Computed values

| Compound | Case | Theory | Remark | Result |
|---|---|---|---|---|
| slab model of the orthorhombic Pca21 HfO₂ (100) surface (free-standing, 6 cation layers) | polar axis c, with 2 HF taken up on each face per 25 Å² cell | one-shot HSE06 on r2SCAN+rVV10 orbitals and geometries | not checked against measurements; sensitive to the arrangement of H; the k-mesh can miss a band edge | depth of the bulk conduction band minimum below the mean vacuum level of the two faces 2.10 eV |
| a free-standing (110) film of 10 cation layers cut from rock salt (Fm-3m) MgO | 2×2 cell, with 1 × (3 O replaced by 2 N) on each face per 50 Å² cell | one-shot HSE06 on r2SCAN+rVV10 orbitals and geometries | not checked against measurements; the k-mesh can miss a band edge | depth of the bulk conduction band minimum below the mean vacuum level of the two faces -0.14 eV |
| slab model of the orthorhombic Pca21 ZrO₂ (011) surface (free-standing, 8 cation layers) | polar axis c, with 2 H2O taken up on each face per 38 Å² cell | r2SCAN+rVV10 | not checked against measurements; it may have no barrier to the lower form; sensitive to the arrangement of H; only metastable; the k-mesh can miss a band edge | electron affinity from the bulk CBM at the positive polar surface 0.48 eV; electron affinity χ of the negatively poled surface, referenced to the bulk conduction band minimum 2.54 eV |
| slab model of the orthorhombic Pca21 Hf₀.₅Zr₀.₅O₂ (001) surface (free-standing, 8 cation layers) | polar axis c, Hf and Zr in alternate planes, 1×2 cell, with 1 × (O²⁻ added on the positive face and O²⁻ taken off on the negative face) per 53 Å² cell | one-shot HSE06 on r2SCAN+rVV10 orbitals and geometries | not checked against measurements; the k-mesh can miss a band edge | electron affinity from the bulk CBM at the positive polar surface 2.41 eV; electron affinity χ of the negatively poled surface, referenced to the bulk conduction band minimum 2.83 eV |
| anatase TiO₂ (001) (bulk I41/amd, free-standing slab, 5 cation layers) | bare | HSE06 on r2SCAN+rVV10 geometries | not checked against measurements; the k-mesh can miss a band edge | depth of the bulk conduction band minimum below the mean vacuum level of the two faces 4.25 eV |
| free-standing (110) film of 3 cation layers cut from zinc blende (F-43m) ZnO | indexed on a 4.5 × 4.5 × 4.5 Å cell, bare | HSE06 on r2SCAN+rVV10 geometries | not checked against measurements; the k-mesh can miss a band edge | depth of the bulk conduction band minimum below the mean vacuum level of the two faces 4.31 eV |